Computed values

compound	system	method	result
gas-phase insertion TS for SiH4 + GeH2 → GeH3SiH3	on the S = 0 spin surface	ωB97X-D3(BJ)	Si-H distance (breaking bond) 1.76 Å; Si-H Mayer bond order (breaking bond) 0.41; Si-Ge distance (forming bond) 2.42 Å; Si-Ge Mayer bond order (forming bond) 0.78; Ge-H distance (forming bond) 1.72 Å; Ge-H Mayer bond order (forming bond) 0.54
third transition state in the aqueous cleavage of the Si-H bond of Si(OSiH3)3-H (a cluster model of silicon's native oxide) by OH⁻	3 further explicit waters, etchant at 1 mol/L, associative path; at this point: 2 H transfers	B3LYP-D4/C-PCM	Si-H distance (bond to the leaving group) 4.338 Å; magnitude of the imaginary frequency 1314 cm-1
the first transition state in the aqueous oxidation of the Si-H bond of Si(OH)3-H by HO2⁻	3 further explicit waters, etchant at 1 mol/L, multistep oxidation; at this point: Si-O forms	B3LYP-D4/C-PCM	Si-H distance (bond to the leaving group) 1.469 Å; magnitude of the imaginary frequency 79 cm-1; Si-O distance (forming bond) 2.471 Å; angle between the forming bond and the bond to the leaving group 75 degrees
gaseous SiH(NMe2)3	name: tris(dimethylamino)silane (3DMAS)	ωB97X-D3(BJ)	Si-H distance (center to ligand) 1.490 Å; Si-N distance (center to ligand) 1.720 Å; smallest H-Si-N angle 104 degrees; largest H-Si-N angle 117 degrees; smallest N-Si-N angle 106 degrees; largest N-Si-N angle 119 degrees
gas-phase proton-transfer reaction SiH2I2 + CH3OH → SiHI2OCH3 + H2	-	ωB97X-D3(BJ)	Si-H distance (reacting bond in the first reactant) 1.48 Å; Si-H Mayer bond order (reacting bond in the first reactant) 0.94; Hirshfeld charge on the Si in the first reactant 0.24 e; H-O distance (reacting bond in the second reactant) 0.96 Å; H-O Mayer bond order (reacting bond in the second reactant) 0.98
third transition state in the aqueous cleavage of the Si-H bond of Si(GeH3)F2-H (a cluster model of SiGe) by OH⁻	3 further explicit waters, etchant at 1 mol/L, associative path; at this point: 2 H transfers	B3LYP-D4/C-PCM	Si-H distance (bond to the leaving group) 4.575 Å; magnitude of the imaginary frequency 985 cm-1
the transition state of the gas-phase ligand exchange SiH2Cl2 + Al(CH3)3 → SiHCl2CH3 + AlH(CH3)2	singlet path	ωB97X-D3(BJ)	Si-H distance (breaking bond) 1.59 Å; Si-H Mayer bond order (breaking bond) 0.55; Al-C distance (breaking bond) 2.09 Å; Al-C Mayer bond order (breaking bond) 0.60; Si-C distance (forming bond) 2.20 Å; Si-C Mayer bond order (forming bond) 0.60
intermediate in the aqueous cleavage of the Si-H bond of Si(SiH3)(OH)2-H (a cluster model of silicon) by HF2⁻	3 further explicit waters, etchant at 1 mol/L, associative path; at this point: adduct	B3LYP-D4/C-PCM	Si-H distance (bond to the leaving group) 1.485 Å; Si-F distance (new bond) 1.796 Å; angle between the new bond and the bond to the leaving group 89 degrees
aqueous Si(SiH3)F2-H	before any attack on the bond shown by the dash	B3LYP-D4/C-PCM	Si-H distance (bond to the leaving group) 1.476 Å
the second transition state in the aqueous oxidation of the Si-H bond of Si-H on the dimer of a nine-atom cage cut from Si(100) and capped with H (a cluster model of silicon) by HO2⁻	3 further explicit waters, etchant at 1 mol/L, multistep oxidation; at this point: H-O forms, Si-H breaks, O-O breaks and H transfer	B3LYP-D4/C-PCM	Si-H distance (bond to the leaving group) 1.587 Å; magnitude of the imaginary frequency 676 cm-1
the intermediate in the aqueous oxidation of the Si-H bond of SiH2(GeH3)-H (a cluster model of SiGe) by H2O2	3 further explicit waters, etchant at 1 mol/L, multistep oxidation; at this point: adduct	B3LYP-D4/C-PCM	Si-H distance (bond to the leaving group) 1.546 Å; Si-O distance (new bond) 2.032 Å; angle between the new bond and the bond to the leaving group 176 degrees
first transition state in the aqueous cleavage of the Si-H bond of Si(OSiH3)3-H (a cluster model of silicon's native oxide) by H3PO4	3 further explicit waters, etchant at 1 mol/L, associative path; at this point: Si-O forms and H transfer	B3LYP-D4/C-PCM	Si-H distance (bond to the leaving group) 1.470 Å; magnitude of the imaginary frequency 539 cm-1; Si-O distance (forming bond) 1.962 Å; angle between the forming bond and the bond to the leaving group 83 degrees
intermediate in the aqueous oxidation of the Si-H bond of Si(GeH3)F2-H (a cluster model of SiGe) by HO2⁻	3 further explicit waters, etchant at 1 mol/L, multistep oxidation; at this point: adduct	B3LYP-D4/C-PCM	Si-H distance (bond to the leaving group) 1.483 Å; Si-O distance (new bond) 1.797 Å; angle between the new bond and the bond to the leaving group 92 degrees
gaseous SiHBrI2⁺	doublet, rearranged, cation of: bromodiiodosilane	ωB97X-D3(BJ)	Si-H distance 1.463 Å; Si-Br distance 2.136 Å; shortest Si-I distance 2.438 Å
first transition state in the aqueous cleavage of the Si-H bond of SiH3-H by HF	3 further explicit waters, etchant at 1 mol/L, associative path; at this point: Si-F forms and 2 H transfers	B3LYP-D4/C-PCM	Si-H distance (bond to the leaving group) 1.560 Å; magnitude of the imaginary frequency 228 cm-1; Si-F distance (forming bond) 1.975 Å; angle between the forming bond and the bond to the leaving group 176 degrees
second transition state in the aqueous oxidation of the Si-H bond of Si(OH)3-H by H2O2	3 further explicit waters, etchant at 1 mol/L, multistep oxidation; at this point: H-O forms, Si-H breaks, O-O breaks and H transfer	B3LYP-D4/C-PCM	Si-H distance (bond to the leaving group) 1.594 Å; magnitude of the imaginary frequency 643 cm-1